DFT results

Within HSE06, Sb6S2Te7 (space group C2/m) is found to have a calculated E_gap of 0.55 eV.

Within HSE06, the (001) surface of Sc4CSn2 (space group I4/mmm) (thickness t = 14.8 Å) is found to have a calculated E_gap of 0.26 eV.

Al2GaAs3 (space group P3m1) was studied in PBEsol+D3(BJ), where its calculated E_gap equals 1.07 eV.

Within HSE06, RbAgF2 (space group R-3m) is found to have a calculated E_gap of 4.30 eV.

Within r2SCAN, the (110) surface of AlPtMnTi (space group F-43m) (thickness t = 6.3 Å) is found to have a calculated E_gap of 0.00 eV.

gadolinium oxytelluride (space group I4/mmm) was studied in HSE06, where its calculated E_gap equals 1.78 eV.

The (11-20) surface of indium bismuthide (space group P-6m2) (thickness t = 12.0 Å) was studied in r2SCAN, where its calculated E_gap equals 0.00 eV.

Within LDA, calcium zinc oxysulfide (space group P6_3mc) is found to have a calculated E_gap of 2.46 eV. In experiments on CaZnOS (P63mc), the band gap is 3.7 eV (hexagonal).

Within TM, a two-dimensional crystal of AgSb2Te4 (space group R-3m) (1 layer thick) is found to have a calculated E_gap of 0.00 eV.

Within HISS, the (11-20) surface of AlTa2Zr3C2 (space group P3m1) (thickness t = 6.3 Å) is found to have a calculated E_gap of 0.00 eV.

Within HISS, the (100) surface of HfSi2C3 (space group Imm2) (6.4 Å film) is found to have a calculated E_gap of 1.99 eV.

ordered ZrSiTe0.5S0.5 (space group P4mm) was studied in HSE06, where its calculated E_gap equals 0.00 eV.

Within r2SCAN, a (10-10) slab of AlAg5 (~9 Å slab cut parallel to {11-20} of the hexagonal parent structure, with Au occupying the outermost Ag sites) is found to have a calculated E_gap of 0.00 eV.

LiAg3Pb4Te4F4 (space group I-42m) was studied in HSE06, where its calculated E_gap equals 1.55 eV.

The (100) surface of BaAuIn3 (space group I4mm) (7.1 Å film) was studied in r2SCAN, where its calculated E_gap equals 0.00 eV.

Within mBEEF, the (110) surface of Y3ScAg2 (space group P4/mmm) (10.0 Å film) is found to have a calculated E_gap of 0.00 eV.